With HSE12, we obtain for the (11-20) surface of Ta2Nb2CN3 [P-3m1] (4.6 Å film) a density of states within about 0.2 eV of the Fermi energy of 0.262 states/eV per atom.
With BEEF-vdW, we obtain for CeAl2Ge2 [P-3m1] a density of states within about 0.2 eV of the Fermi energy of 1.271 states/eV per atom, an electron spin polarization in an energy window around EF of 69.58 % and a highest spin moment of any atom of 0.952 μ_B.
With LDA, we obtain for the Mg₂Pt₃Al (010) surface [No. 65] (6.2 Å thick) (remark: doubtful) a density of states within about 0.2 eV of the Fermi energy of 0.328 states/eV per atom.
Calculations on the (110) surface of Sn4BiTe5 [I4/m] (7.0 Å film) with BEEF-vdW yield a density of states within about 0.2 eV of the Fermi energy of 0.416 states/eV per atom.
With MS0, we obtain for the TaNbMoMn (110) surface [No. 99] (13.2 Å thick) (remark: doubtful: the cells may be in different spin or electronic states, so their differences needn't come from the stated change) a density of states within about 0.2 eV of the Fermi energy of 0.817 states/eV per atom.
With HSE06, we obtain for the (0001) surface of VSn2 [P6222] (9.7 Å film) a density of states within about 0.2 eV of the Fermi energy of 0.369 states/eV per atom, an electron spin polarization in an energy window around EF of -50.83 % and a highest spin moment of any atom of 2.727 μ_B.
With HSE12s, we obtain for the Hf₃Rh₂NiGa₃ (101̄0) surface [No. 189] (18.4 Å thick) a density of states within about 0.2 eV of the Fermi energy of 0.418 states/eV per atom.
Calculations on YPt₂Ge [No. 194] with vdW-DF3-opt1 yield a density of states within about 0.2 eV of the Fermi energy of 0.442 states/eV per atom.
Calculations on a film with its surfaces parallel to the (0001) planes of CoCu₄ (≈10-Å-thick layer, film plane {111} in the underlying cubic frame, outermost Cu exchanged for Fe) with r²SCAN yield a density of states within about 0.2 eV of the Fermi energy of 0.641 states/eV per atom, an electron spin polarization in an energy window around EF of -55.61 % and a highest spin moment of any atom of 2.990 μ_B.
Calculations on a film with its surfaces parallel to the (0001) planes of Sc₄Pd₂Ag (about 15 Å thick, orientation given in the ordered crystal's axes, with lutetium in place of the outermost scandium) with r²SCAN yield a density of states within about 0.2 eV of the Fermi energy of 0.788 states/eV per atom.
With HSE06, we obtain for the (10-10) surface of Ni2AgIn [P-3m1] (5.8 Å film) a density of states within about 0.2 eV of the Fermi energy of 0.583 states/eV per atom.
Calculations on Ru2Co2NiAl5 [R-3m] with HSE06 yield a density of states within about 0.2 eV of the Fermi energy of 0.149 states/eV per atom.